{"formula": "clean TiN(100) with adsorbed C2H4", "case": "coverage 0.86 × 10¹⁴ cm⁻², molecular state", "xc": "rev-vdW-DF2", "shortest bond from adsorbate C to surface Ti [Å]": 2.74}